Compound; Case; Theory; Remark; Result
polar orthorhombic (Pca21) Hf0.5Zr0.5O2 with Gd on 12.5% of the cation sites and compensating vacancies on 3.12% of the O sites; clamped to the polar phase's (001) plane at 0% biaxial strain, in its own lowest orientation, one quasi-random Hf14Zr14Gd4O62 cell; DFT (PBEsol); not checked against measurements; energy relative to the polar o-phase (Pca2_1) film 0.0 meV per formula unit
lone Zn ad-atom on Mo(211); -; transition-state theory on r2SCAN+rVV10; "this method missed its lab check on barriers; the slab's magnetism may be an artefact"; "hopping rate per path in the second easiest direction at 25 °C 5.8e-07 s⁻¹; hopping rate per path in the second easiest direction at 100 °C 0.0037 s⁻¹; hopping rate per path in the second easiest direction at 250 °C 83 s⁻¹; hopping rate per path in the second easiest direction at 400 °C 21000 s⁻¹"
polar Pca2₁ HfO2 containing Er on 6.25% of cation sites together with compensating O-site vacancies on 1.56% of O sites; (001) film, 0% biaxial strain, Hf30Er2O63 SQS cell, homogeneous polarization switching with polar and spacer layers interchanged; r2SCAN+rVV10; -; "average relative displacement of anions and cations on polarization reversal 0.544 Å; effective charge of an anion over its travel -1.95 e"
Be-doped InAlP2 (P-4m2, 1.4×10²¹ cm⁻³, 12.5% of Al sites substituted); ordered alloy, periodically repeated neutral dopants, lattice constants fixed at the undoped r2SCAN values; r2SCAN meta-GGA; not checked against measurements; change in Fermi level penetration into the valence band caused by the spin–orbit interaction (undoped host, rigid-band model, matched hole concentration) 0.026 eV
amorphous SiO2 with 1.4 free OH per nm²; one impact of a neutral 5 eV F atom, incident along the normal, aimed at a point 0.1 Å from the highest Si atom, on a line that passes 1.28 Å from O at the top and 1.96 Å from H 0.1 Å above the top, slab at 0 K; r2SCAN molecular dynamics; "one trajectory, not a mean; a learned potential made the glass"; "maximum depth d_max of F below the topmost host atom (negative above it) 0.84 Å; projectile–H d_min over the whole run 1.89 Å; projectile–O d_min over the whole run 1.65 Å; projectile–Si d_min over the whole run 1.43 Å"
aqueous half-reaction [TiF(OH)4(H2O)]⁻ + e⁻ ⇌ [TiF(OH)4]²⁻ + H2O; -; r2SCAN-D4/SMD//B3LYP-D4 with 12 explicit outer waters; the method's mean absolute error on like measurements is 0.30 V; standard reduction potential E° versus the standard hydrogen electrode -1.53 V
β-phase ZrF4(-111); reaction Zr(NMe2)* + F* + Ga(NMe2)3(g) → Zr(NMe2)2* + GaF(NMe2)2(g) at a top Zr atom (originally bonded to 6 F), periodic surface cell, 1.80 nm² in area; rev-vdW-DF2//r2SCAN+rVV10; "not checked against measurements; a state may be metastable"; ΔE_uptake of the ligand 0.54 eV
In-Ga-O in the amorphous phase (In:Ga at. ratio 1:5); "O atom (bonded to 4 Ga; 2.24 Å from the defect) at an O vacancy (charge +2; the missing O was bonded to 3 Ga; nearest metals Ga at 1.6 Å, Ga at 2.0 Å, Ga at 2.1 Å, In at 2.9 Å and Ga at 3.6 Å)"; LAK on r2SCAN geometries; "such values missed their lab check; a learned potential made the glass"; nuclear quadrupole coupling constant C_Q of ¹⁷O 3.72 MHz
Nb(110) + 13.0 S/nm² (adsorbed on the bare surface); periodic surface cell, 0.92 nm² in area; r2SCAN+rVV10; "a rebuilt layer, which a real surface needn't reach; this method missed its lab check on level shifts"; "electronic work function 4.12 eV; ΔΦ relative to the unmodified surface -0.57 eV"
amorphous In-Ga-Zn oxide (In:Ga:Zn = 2:2:1); O atom (neighbours Ga at 1.95 Å (which has 5 O), Ga at 2.01 Å (5 O), In at 2.18 Å (6 O), In at 2.42 Å (5 O)), defect-free, quenched sample 5, 1 eV broadening, energy scale calibrated to ZnO's measured peak; r2SCAN with a full core hole; "such values missed their lab check; a learned potential made the glass"; "X-ray absorption onset E_onset at the O K edge (0.25 Mb criterion) 532.10 eV; intensity-weighted mean energy of the O K-edge absorption (528–548 eV) 538.42 eV; O K-edge XAS peak position (1st of 2 peaks) 533.7 eV; O K-edge NEXAFS peak energy (2nd peak out of 2) 539.3 eV"
hydroxylated rutile-phase SnO2(110) bearing 4.7 terminal and 4.7 bridging OH groups per nm²; reaction O-H* + SnCl2 → O-SnCl* + HCl (first ligand exchange), slab model with a 1.29 nm² lateral cell; RPBE//r2SCAN+rVV10; "r2SCAN+rVV10 missed its lab check on barriers; a lower path may exist; sensitive to the slab's thickness"; "ΔE‡ measured from the infinitely separated reactants 0.59 eV; reverse barrier height with respect to the products in their adsorbed state 0.21 eV"
a bilayer of ZrSSe (Se-Zr-S from the bottom) on PtSe2 in AbC AbC stacking; sites lettered from the bottom, anions in capitals, strained to a common lattice; rev-vdW-DF2 with spin-orbit coupling; not checked against measurements; "E_VBM relative to the top-surface vacuum level, at k = Γ + 0.24(K − Γ) -5.558 eV; layer-resolved VBM weight (layer 1, numbered bottom to top) 80 %; layer-resolved VBM weight (layer 2, numbered bottom to top) 20 %; CBM at M vs. vacuum (top surface) -5.370 eV; contribution of layer 1 from the bottom to the conduction band minimum 1 %; contribution of layer 2 from the bottom to the conduction band minimum 99 %"